Calculated properties

crystal, space group, system, theory, remark, result
VMo3N4, P-6m2, -, SOGGA11, -, density of states within about 0.2 eV of the Fermi level 0.369 states/eV per atom
cubic AuPt2, Fd-3m, -, PBEsol+SOC, doubtful, density of states within about 0.2 eV of the Fermi level 0.566 states/eV per atom
orthorhombic GaMgSrZn2, Imm2, -, SOGGA11, -, density of states within about 0.2 eV of the Fermi level 0.583 states/eV per atom
hexagonal FePb, P6/mmm, -, r2SCAN+SOC, -, "density of states within about 0.2 eV of the Fermi level 0.546 states/eV per atom; largest spin moment on one atom 2.849 μB; largest orbital moment on one atom, in size 0.085 μB"
cubic Co4IrTi, F-43m, -, PBEsol+SOC, -, "density of states within about 0.2 eV of the Fermi level 1.265 states/eV per atom; largest spin moment on one atom 1.482 μB; largest orbital moment on one atom, in size 0.090 μB"
In2Sb2S3Te3, R-3m, on the lattice of Bi2Sb2S3Te3, rVV10, doubtful, density of states within about 0.2 eV of the Fermi level 0.339 states/eV per atom
TaMoRhPt, Pmmm, -, DFT (PBEsol), -, density of states within about 0.2 eV of the Fermi level 0.528 states/eV per atom; mean Fermi velocity 5.935 10⁵ m/s; shear modulus (Hill average) 148.9 GPa; Young's modulus (Hill average) 380.4 GPa; Poisson's ratio (Hill average) 0.278; longitudinal speed of sound in a polycrystal 5.525 km/s
Y3Au2In, P4/mmm, "+2% biaxial strain in the (100) plane, other dimensions held", DFT (r2SCAN), -, "density of states within about 0.2 eV of the Fermi level 0.575 states/eV per atom; energy relative to the unstrained cell 10.17 meV/atom; mean in-plane stress, positive in tension 3.224 GPa"
monoclinic SSnTe, C2/m, "under biaxial strain of +1.6% in the (100) plane, other dimensions fixed", DFT (LDA), -, "density of states within about 0.2 eV of the Fermi level 0.287 states/eV per atom; energy relative to the unstrained cell 4.749 meV/atom; mean in-plane stress, positive in tension 1.746 GPa"
orthorhombic HgSeSn, Cmme, P = 3 GPa, DFT (PBEsol), -, density of states within about 0.2 eV of the Fermi level 0.141 states/eV per atom
orthorhombic C2CoSc, Amm2, -, TM, -, density of states within about 0.2 eV of the Fermi level 0.377 states/eV per atom
tetragonal Cu2NiPt, P4/mmm, -, TPSS, -, density of states within about 0.2 eV of the Fermi level 1.208 states/eV per atom; mean Fermi velocity 2.787 10⁵ m/s
tetragonal S4Sc3, I4/mmm, (100)-plane biaxial strain: -1.6%, DFT (PBEsol), -, "density of states within about 0.2 eV of the Fermi level 0.252 states/eV per atom; energy relative to the unstrained cell 7.487 meV/atom; mean in-plane stress, positive in tension -4.141 GPa"
orthorhombic RuW2, Cmmm, -, OFR2, -, density of states within about 0.2 eV of the Fermi level 0.813 states/eV per atom
rocksalt scandium mononitride, Fm-3m, "uniaxial [111] strain of +4.5%, laterally clamped", SOGGA, -, "density of states within about 0.2 eV of the Fermi level 0.034 states/eV per atom; energy relative to the unstrained cell 29.39 meV/atom; uniaxial stress, positive in tension 18.81 GPa"
ZrCoZn, Cmcm, -0.8% uniaxial strain along [001], HISS, -, "density of states within about 0.2 eV of the Fermi level 0.376 states/eV per atom; energy relative to the unstrained cell 0.579 meV/atom; uniaxial stress, positive in tension -1.520 GPa"
tetragonal Al2MgZn2, I4/mmm, -, DFT (PBEsol), -, "density of states within about 0.2 eV of the Fermi level 0.284 states/eV per atom; Drude plasma energy (mean over directions) 7.242 eV; Drude plasma energy (in the basal plane) 8.241 eV; Drude plasma energy (along c) 4.637 eV; resistivity times mean free path, ρλ (mean over directions) 11.25 10⁻¹⁶ Ω m²; resistivity times mean free path, ρλ (in the basal plane) 8.869 10⁻¹⁶ Ω m²"
HfTa4, C2/m, -, DFT (PBEsol), -, density of states within about 0.2 eV of the Fermi level 1.475 states/eV per atom
TaMo5Ir2, P-4m2, -, OFR2, -, density of states within about 0.2 eV of the Fermi level 1.091 states/eV per atom
tetragonal Au4CaPd2, I4/mmm, -, r2SCAN-L, -, density of states within about 0.2 eV of the Fermi level 0.338 states/eV per atom
orthorhombic BeZr, Cmcm, -, hybrid DFT (HSE06), -, density of states within about 0.2 eV of the Fermi level 1.055 states/eV per atom; mean Fermi velocity 3.115 10⁵ m/s
orthorhombic CaGe4Ir4Sr, Cmmm, -, hybrid DFT (HSE06), -, density of states within about 0.2 eV of the Fermi level 0.210 states/eV per atom
hexagonal AlRu5, P-6m2, -, rev-vdW-DF2, -, density of states within about 0.2 eV of the Fermi level 0.753 states/eV per atom
SrBaAl2, Amm2, -, hybrid DFT (HSE06), -, density of states within about 0.2 eV of the Fermi level 0.817 states/eV per atom; mean Fermi velocity 2.856 10⁵ m/s; shear modulus (Hill average) 12.23 GPa; Young's modulus (Hill average) 31.51 GPa; Poisson's ratio (Hill average) 0.288; longitudinal speed of sound in a polycrystal 3.604 km/s